Simulation summary

* Al<sub>5</sub>V<sub>4</sub> (space group I4/mmm): DFT-PBEsol elastic stiffness constant C<sub>33</sub> 190.8 GPa, elastic stiffness constant C<sub>44</sub> 68.56 GPa, ν<sub>VRH</sub> 0.303, polycrystalline longitudinal sound velocity 7.163 km/s, transverse elastic wave velocity in the polycrystal 3.805 km/s, Debye temperature from elastic wave velocities 524.0 K
* PbCd3Se4 (space group I-42m): DFT-PBEsol elastic stiffness constant C<sub>33</sub> 53.33 GPa, elastic stiffness constant C<sub>44</sub> 4.57 GPa, ν<sub>VRH</sub> 0.439, polycrystalline longitudinal sound velocity 3.061 km/s, transverse elastic wave velocity in the polycrystal 1.008 km/s, Debye temperature from elastic wave velocities 109.1 K
* Y2Sb4O8BrCl (space group I4/mmm): DFT-r2SCAN elastic stiffness constant C<sub>33</sub> 93.01 GPa, elastic stiffness constant C<sub>44</sub> 29.14 GPa, ν<sub>VRH</sub> 0.261, polycrystalline longitudinal sound velocity 4.959 km/s, transverse elastic wave velocity in the polycrystal 2.821 km/s, Debye temperature from elastic wave velocities 371.1 K
* CuMgZr<sub>4</sub> (space group P4/mmm): DFT-PBEsol elastic stiffness constant C<sub>33</sub> 110.9 GPa, elastic stiffness constant C<sub>44</sub> 56.22 GPa, ν<sub>VRH</sub> 0.304, polycrystalline longitudinal sound velocity 4.666 km/s, transverse elastic wave velocity in the polycrystal 2.473 km/s, Debye temperature from elastic wave velocities 300.6 K
* AgPS<sub>4</sub>Zn (space group I-4): WC elastic stiffness constant C<sub>33</sub> 54.90 GPa, elastic stiffness constant C<sub>44</sub> 19.17 GPa, highest Γ-point phonon frequency of the simulation cell 526.0 1/cm, ν<sub>VRH</sub> 0.328, polycrystalline longitudinal sound velocity 3.955 km/s, transverse elastic wave velocity in the polycrystal 2.002 km/s
* Au<sub>3</sub>Co<sub>2</sub>Ti<sub>3</sub> (space group P-62m): DFT-PBEsol elastic stiffness constant C<sub>33</sub> 225.6 GPa, elastic stiffness constant C<sub>44</sub> 63.52 GPa, ν<sub>VRH</sub> 0.328, polycrystalline longitudinal sound velocity 4.766 km/s, transverse elastic wave velocity in the polycrystal 2.410 km/s, Debye temperature from elastic wave velocities 329.1 K
* Al<sub>6</sub>Ni<sub>3</sub>Pt (space group P3m1): DFT-PBEsol elastic stiffness constant C<sub>33</sub> 299.9 GPa, elastic stiffness constant C<sub>44</sub> 88.04 GPa, ν<sub>VRH</sub> 0.258, polycrystalline longitudinal sound velocity 6.434 km/s, transverse elastic wave velocity in the polycrystal 3.676 km/s, Debye temperature from elastic wave velocities 503.1 K
* RuNi4Al5 (space group P4/mmm): DFT-PBEsol elastic stiffness constant C<sub>33</sub> 257.6 GPa, elastic stiffness constant C<sub>44</sub> 121.8 GPa, ν<sub>VRH</sub> 0.290, polycrystalline longitudinal sound velocity 6.769 km/s, transverse elastic wave velocity in the polycrystal 3.679 km/s, Debye temperature from elastic wave velocities 532.8 K
* CaAg2GaS4 (space group I-42m): DFT-PBEsol elastic stiffness constant C<sub>33</sub> 79.29 GPa, elastic stiffness constant C<sub>44</sub> 12.72 GPa, ν<sub>VRH</sub> 0.355, polycrystalline longitudinal sound velocity 4.345 km/s, transverse elastic wave velocity in the polycrystal 2.058 km/s, Debye temperature from elastic wave velocities 253.4 K
* Ag<sub>3</sub>Pt<sub>2</sub> (space group P4<sub>2</sub>/m): DFT-PBEsol elastic stiffness constant C<sub>33</sub> 213.7 GPa, elastic stiffness constant C<sub>44</sub> 74.29 GPa, ν<sub>VRH</sub> 0.359, polycrystalline longitudinal sound velocity 4.008 km/s, transverse elastic wave velocity in the polycrystal 1.877 km/s, Debye temperature from elastic wave velocities 250.2 K
* Rh2ZnIn5 (space group P42/m): DFT-PBEsol elastic stiffness constant C<sub>33</sub> 117.4 GPa, elastic stiffness constant C<sub>44</sub> 58.26 GPa, ν<sub>VRH</sub> 0.294, polycrystalline longitudinal sound velocity 4.316 km/s, transverse elastic wave velocity in the polycrystal 2.332 km/s, Debye temperature from elastic wave velocities 280.6 K
* In<sub>2</sub>MgSc<sub>3</sub> (space group P4/mmm): DFT-PBEsol elastic stiffness constant C<sub>33</sub> 81.98 GPa, elastic stiffness constant C<sub>44</sub> 66.35 GPa, ν<sub>VRH</sub> 0.298
* YPt2Ga (space group P63/mmc): DFT-PBEsol elastic stiffness constant C<sub>33</sub> 209.1 GPa, elastic stiffness constant C<sub>44</sub> 55.81 GPa, ν<sub>VRH</sub> 0.352, polycrystalline longitudinal sound velocity 4.101 km/s, transverse elastic wave velocity in the polycrystal 1.961 km/s, Debye temperature from elastic wave velocities 249.4 K
* Ca<sub>5</sub>In<sub>4</sub>Zn (space group P4/mmm): DFT-PBEsol elastic stiffness constant C<sub>33</sub> 44.79 GPa, elastic stiffness constant C<sub>44</sub> 38.76 GPa, ν<sub>VRH</sub> 0.290, polycrystalline longitudinal sound velocity 3.731 km/s, transverse elastic wave velocity in the polycrystal 2.030 km/s, Debye temperature from elastic wave velocities 225.8 K
* BaPtGa3 (space group I4mm): DFT-PBEsol elastic stiffness constant C<sub>33</sub> 118.7 GPa, elastic stiffness constant C<sub>44</sub> 37.88 GPa, ν<sub>VRH</sub> 0.310, polycrystalline longitudinal sound velocity 3.685 km/s, transverse elastic wave velocity in the polycrystal 1.932 km/s, Debye temperature from elastic wave velocities 232.3 K
* SrLa4Pt4 (space group I4/m): DFT-PBEsol elastic stiffness constant C<sub>33</sub> 125.1 GPa, elastic stiffness constant C<sub>44</sub> 14.73 GPa, ν<sub>VRH</sub> 0.327, polycrystalline longitudinal sound velocity 3.028 km/s, transverse elastic wave velocity in the polycrystal 1.535 km/s, Debye temperature from elastic wave velocities 165.8 K
* CuPd<sub>8</sub> (space group I4/mmm): DFT-PBEsol elastic stiffness constant C<sub>33</sub> 246.1 GPa, elastic stiffness constant C<sub>44</sub> 89.17 GPa, ν<sub>VRH</sub> 0.360, polycrystalline longitudinal sound velocity 4.885 km/s, transverse elastic wave velocity in the polycrystal 2.281 km/s, Debye temperature from elastic wave velocities 315.5 K
* germanium carbide (space group P4<sub>2</sub>/mnm): N12 elastic stiffness constant C<sub>33</sub> 435.9 GPa, elastic stiffness constant C<sub>44</sub> 130.8 GPa, ν<sub>VRH</sub> 0.206, Vickers hardness predicted by an empirical model 19.63 GPa, polycrystalline longitudinal sound velocity 7.829 km/s, transverse elastic wave velocity in the polycrystal 4.763 km/s
* SSnY<sub>2</sub> (space group I4<sub>1</sub>/amd): DFT-r2SCAN elastic stiffness constant C<sub>33</sub> 172.3 GPa, elastic stiffness constant C<sub>44</sub> 27.85 GPa, ν<sub>VRH</sub> 0.245, polycrystalline longitudinal sound velocity 4.896 km/s, transverse elastic wave velocity in the polycrystal 2.844 km/s, Debye temperature from elastic wave velocities 317.2 K
* Sr3NbAl2O9 (space group P-3m1): DFT-HSE06 elastic stiffness constant C<sub>33</sub> 335.2 GPa, elastic stiffness constant C<sub>44</sub> 95.20 GPa, ν<sub>VRH</sub> 0.268
* Cs2AlH5 (space group P4/mmm): DFT-r2SCAN elastic stiffness constant C<sub>33</sub> 49.32 GPa, elastic stiffness constant C<sub>44</sub> 19.49 GPa, ν<sub>VRH</sub> 0.198, polycrystalline longitudinal sound velocity 3.537 km/s, transverse elastic wave velocity in the polycrystal 2.169 km/s, Debye temperature from elastic wave velocities 263.1 K
* Ti5MoCu2 (space group I4/mmm): DFT-PBEsol elastic stiffness constant C<sub>33</sub> 172.2 GPa, elastic stiffness constant C<sub>44</sub> 65.79 GPa, ν<sub>VRH</sub> 0.374, polycrystalline longitudinal sound velocity 5.504 km/s, transverse elastic wave velocity in the polycrystal 2.472 km/s, Debye temperature from elastic wave velocities 337.5 K
* AgCu<sub>7</sub> (space group I4/mmm): DFT-PBEsol elastic stiffness constant C<sub>33</sub> 198.8 GPa, elastic stiffness constant C<sub>44</sub> 84.77 GPa, ν<sub>VRH</sub> 0.341, polycrystalline longitudinal sound velocity 4.975 km/s, transverse elastic wave velocity in the polycrystal 2.444 km/s, Debye temperature from elastic wave velocities 356.8 K
* CaHf4Zn5 (space group P4/mmm): DFT-PBEsol elastic stiffness constant C<sub>33</sub> 138.7 GPa, elastic stiffness constant C<sub>44</sub> 66.72 GPa, ν<sub>VRH</sub> 0.296, polycrystalline longitudinal sound velocity 4.038 km/s, transverse elastic wave velocity in the polycrystal 2.172 km/s, Debye temperature from elastic wave velocities 274.2 K